crystal & space group & method & ρλ figure of merit along the worst transport axis [×10⁻¹⁶ Ω m²] \\
\hline
Ta2NbMn & P4/mmm & r2SCAN & 11.3 \\